Calculated properties

At the DFT-HSE06 level, a pair made of a missing oxygen atom and substitutional tungsten on the hafnium site in ordered Hf0.5Zr0.5O2 (Pc, No. 7) (polar orthorhombic phase, Hf and Zr in alternate (001) planes, charge -1, spin 1/2, on the O site with 1 Hf and 2 Zr at a mean 2.11 Å, about C1 symmetry, nucleus: W with 5 O at 2.02 to 2.28 Å and 1 Zr at 2.81 Å, part of the defect and with the most spin) (remark: transition-metal guests' couplings missed their lab check; this charge is never the stable one; the ground state is unsure; much of the isotropic part may be the PAW potential's error; the PAW potential made test molecules' isotropic parts too large; the orbital term is left out, and may be large; the isotropic part lacks core polarization; in a test radical the isotropic part was over 25% off the all-electron value) shows an A_iso(¹⁸³W) of -125 MHz. At the rev-vdW-DF2 level, CH3CH2I on Ir(111) with 7.8 preadsorbed CO per nm² (slab cell with a surface area of 1.03 nm²) (remark: the layer rearranges into a higher form than its reference, and a lower one may exist) shows a d_min(I–Ir), adsorbate I to surface Ir of 2.72 Å, a longest carbon-hydrogen bond length in the adsorbate of 1.10 Å, a d(C–C) in the adsorbate of 1.50 Å and a d_C–I of the adsorbed species of 2.24 Å. According to DFT-r2SCAN, P in bcc W at the Σ = 3 symmetric tilt boundary, GB plane (112), rotation axis [1-10] (energetically preferred site, 0.74 nm² of boundary area per solute atom) has a shortest P-W distance from the solute of 2.59 Å, a P solute charge from Bader analysis of -0.98 e and a Voronoi volume VV of solute P of 15.7 Å^3. At the rev-vdW-DF2 level, H transfer to the surface (Si2H6* → SiH3SiH2* + H*) on the Si-terminated Mo3Si(110) slab with a preadsorbed I layer of 5.9 atoms nm⁻² (slab cell with a surface area of 1.35 nm²) (remark: not checked against measurements; it may split as it lands) shows a reaction energy for separately adsorbed reactants and products of 0.11 eV.